DFT results

| compound | space group | case | method | result |
|---|---|---|---|---|
| copper | Fm-3m, no. 225 | foreign Si atom on the (111) crystal face, unreconstructed, with the A step (close-packed, with a square microfacet), on the vicinal (557) surface with terraces 12.4 Å wide, one Si per 7.6 Å of step, with Si in place of a step-edge Cu atom | PBEsol | height relative to the unrelaxed step edge -0.15 Å; signed horizontal distance from the ideal, unrelaxed step edge (downhill positive) -0.19 Å; closest Si-Cu contact 2.40 Å |
| ruthenium | P6<sub>3</sub>/mmc, no. 194 | C adatom on the (0001) surface, unreconstructed, with the B step (close-packed, with a triangular microfacet), on the vicinal (01-19) surface with terraces 10.5 Å wide on average, between A and B steps in turn, one C per 8.1 Å of step, with C at the step, bonded to 1 Ru of the step's edge, 1 Ru of the terrace and 2 Ru of the step's foot | PBEsol | height relative to the unrelaxed step edge -0.77 Å; signed horizontal distance from the ideal, unrelaxed step edge (downhill positive) 1.69 Å; closest C-Ru contact 1.94 Å |
| palladium | Fm-3m, no. 225 | foreign In atom on the (111) crystal face, unreconstructed, with the A step (close-packed, with a square microfacet), on the vicinal (557) surface with terraces 13.4 Å wide, one In per 8.2 Å of step, with In in place of a step-edge Pd atom | PBEsol | height relative to the unrelaxed step edge 0.02 Å; signed horizontal distance from the ideal, unrelaxed step edge (downhill positive) -0.04 Å; closest In-Pd contact 2.74 Å |
| nickel | Fm-3m, no. 225 | foreign Ag atom on the (111) crystal face, unreconstructed, with the A step (close-packed, with a square microfacet), on the vicinal (557) surface with terraces 12.0 Å wide, one Ag per 7.3 Å of step, with Ag in place of a top-layer Ni atom at the step's foot | PBEsol | height relative to the unrelaxed step edge -1.59 Å; signed horizontal distance from the ideal, unrelaxed step edge (downhill positive) 1.53 Å; closest Ag-Ni contact 2.46 Å |
| Pt | Fm-3m | solute Cu on the (111) surface, unreconstructed, with the B step (close-packed, with a triangular microfacet), on the vicinal (332) surface with terraces 12.8 Å wide, one Cu per 8.3 Å of step, with Cu in place of a top-layer Pt atom at the step's foot | PBEsol | height relative to the unrelaxed step edge -2.14 Å; signed horizontal distance from the ideal, unrelaxed step edge (downhill positive) 0.98 Å; closest Cu-Pt contact 2.68 Å |